Calculated properties

We ran r2SCAN+rVV10 on Ca$_{2}$Zn$_{5}$Ge (P2$_{1}$/m, no. 11) and found that its volume is 18.4 Å³ per atom.
We ran r2SCAN on the (311) surface of CeNiPb (F-43m) (no spin) (remark: may be polar) and found that its surface formation energy is 1.35 J/m2.
We ran r2SCAN+rVV10 on CsNa$_{5}$Bi$_{2}$ (P3m1, no. 156) and found that its net magnetic moment μ is 0.00 μB/atom.
We ran r2SCAN+rVV10 on Si8Te7Se (R3m) and found that its volume is 24.5 Å³ per atom.
We ran r2SCAN on the (101) surface of Ca2Pd2Sb (C2/c) and found that its surface formation energy is 0.80 J/m2.
We ran r2SCAN on a neutral Cu vacancy in BaYCuS3 (Cmcm) (Cu-rich) and found that its E$_{f}$ is 1.05 eV.
As measured, Mg3TeO6 (R-3) has a density of 4.45 g/cm³ (single crystal, X-ray density, X-ray diffraction). When Mg$_{3}$TeO$_{6}$ (R3, no. 146) is calculated with r2SCAN, the theoretical density is 4.65 g/cm^3, the energy above the lowest-energy combination of other phases is 10 meV per atom and the cohesive energy E$_{c}$ is 4.77 eV atom⁻¹.
When LiCaAs (Pnma) is calculated with HSE06, the computed E$_{g}$^dir is 1.80 eV.
When In$_{4}$AsP$_{3}$ (Amm2, no. 38) is calculated with HSE06, the computed E$_{gap}$ is 1.10 eV.
When VMnB$_{3}$(010) (Cmcm, no. 63) is calculated with RPBE, the RPBE ΔE$_{ads}$(*H) is 0.02 eV, the RPBE-calculated adsorption energy E$_{ads}$ for OH is -0.14 eV and the difference in adsorption energy (H minus OH) calculated with the RPBE functional is 0.15 eV.
When V$_{N}^{0}$ in β-NaFeO2-type ZnGeN$_{2}$ (N-rich regime) is calculated with r2SCANh, the E$_{f}$ is 3.35 eV.
When CuAsTe (Pnma) is calculated with r2SCAN+rVV10, the Wulff shape elongation is 1.02, the ECS flatness is 1.03, the mean surface energy of the equilibrium morphology is 0.533 J/m2, the 5 nm particle formation energy is 0.055 eV atom⁻¹ and the sphericity of the Wulff shape is 0.94.